Computed values

[PET-OMat-S (machine-learned potential)] Cu2CaBaAsSb (Pmma, #51), superlattice, 1/1 stacking: bulk modulus = 50 GPa
[HSE06+D3(BJ)] NiTe, nanosheet: work function = 5.08 eV
[PET-OMat-S (machine-learned potential)] Sn2Ni3Cu3 (P-6m2, #187), superlattice, 1/1 stacking: bulk modulus = 137 GPa
[DFT-LDA] Ti2Zn3Rh3 (R-3m), 1 + 1 superlattice (remark: doubtful: it includes the strain energy of another functional's geometry): formation energy = -0.42 eV/atom
[SevenNet-l3i5 (machine-learned potential)] Au4TiCu (Amm2), 1 + 1 superlattice: elastic Debye temperature = 136.9 K
[HSE12s] FeMoTa2 (P4/mmm, #123): density of states within about 0.4 eV of the Fermi level = 0.640 states/eV per atom, spin polarisation near the Fermi level = 2.47 %, largest spin moment on one atom = 2.905 μB
[DFT (PBEsol)] In4Sr3BaAs2P2 (I4mm, #107), superlattice, 1/1 stacking: calculated band gap = 0.00 eV
[TPSS] ScInN2 (P-4m2), 1 + 1 superlattice: hole mass (harmonic mean over directions) = 1.144 m_e
[rev-vdW-DF2] Ti4InPb (Amm2), 1 + 1 superlattice (remark: doubtful: it includes the strain energy of another functional's geometry): formation energy = -0.10 eV/atom
[HSE06 hybrid DFT] IrNi3 (Imm2) (remark: doubtful: the cells may be in different spin or electronic states, so their differences needn't come from the stated change): density of states within about 0.4 eV of the Fermi level = 0.474 states/eV per atom, spin polarisation near the Fermi level = -38.22 %, largest spin moment on one atom = 0.903 μB
[HISS] Sn2Co2Cu2AuAg (Pmmm, #47), superlattice, 2/2 stacking (remark: doubtful: the cell isn't fully relaxed): calculated band gap = 0.00 eV
[r2SCAN+D3(BJ)] SnZnO3, nanosheet, 2L, parallel orientation, O eclipsing O: binding energy of the two layers = 0.231 J/m²
[HSE06 hybrid DFT] Sn2Au2Ca (C2/m, #12): volume = 24.6 Å³/atom
[HSE12] PtCo3 (P4/mmm, #123): calculated band gap = 0.00 eV
[DFT (PBEsol)] Ga3Al3Cu4Sc2 (P6/mmm, #191), superlattice, 1/1 stacking: density of states within about 0.4 eV of the Fermi level = 0.315 states/eV per atom
[r2SCAN meta-GGA] AlInCu2S2Se2 (P1, #1): volume = 21.3 Å³/atom